Computed values

Ba2 Ga1 Ge1 N1 [P21/m] by r2SCAN → bulk modulus 44 GPa
Hg1 Pd1 Pr4 [F-43m] by r²SCAN+rVV10 → elongation of the equilibrium morphology 1, flatness of the Wulff construction 1, surface energy weighted by Wulff facet area fractions 1.14 J/m^2, energy of formation of a 5 nm nanocrystal -0.225 eV per atom, particle sphericity from the Wulff construction 0.99, area fraction of {100} facets in the Wulff shape 2.1 %
tetragonal rutile SnO2 by HSE06 → calculated minimum vertical gap between the valence and conduction bands 2.90 eV, calculated band gap with SOC 2.90 eV; vs measured: band gap = 3.47 eV (298 K), band gap = 3.6 eV (n-type)
B1 C1 Nb2 [Cmcm] by r²SCAN+rVV10 → magnetic moment 0.00 μB per atom
D019 Fe3Sn by r2SCAN → elongation of the equilibrium morphology 1.32, flatness of the Wulff construction 1, fraction of the Wulff shape covered by the predominant {hkl} family 59 %, surface energy weighted by Wulff facet area fractions 1.35 J/m^2, energy of formation of a 5 nm nanocrystal 0.220 eV per atom, particle sphericity from the Wulff construction 0.92
Mn3 Ni1 [Pmm2] by r2SCAN → specific surface energy of the easiest face in its most favourable termination 1.83 J/m^2, work function of the most stable termination of the lowest-energy surface 4.05 eV
Ge32 Sc15 Sr1 [Cm] by r2SCAN → magnetic moment 0.00 μB per atom
D022 TaPd3, neutral V(Pd), under palladium-rich conditions by LDA → defect formation enthalpy ΔHf 2.17 eV
Cs1 Ga1 P1 [Immm] by HSEsol → calculated minimum vertical gap between the valence and conduction bands 1.13 eV, calculated band gap with SOC 0.27 eV, ρ_calc 4.05 g/cc
monoclinic CoV2O6 by r2SCAN → ρ_calc 4.23 g/cc, decomposition energy (negative if stable) 6 meV atom⁻¹, atomization energy per atom 5.70 eV per atom
Cu5 Ga3 La2 (101) [P4mm] by r2SCAN → surface energy σ 1.23 J/m^2
Hf3 N2 Ta1 [P21/m] by r2SCAN → modulus of rigidity (G) 126 GPa, E-modulus 316 GPa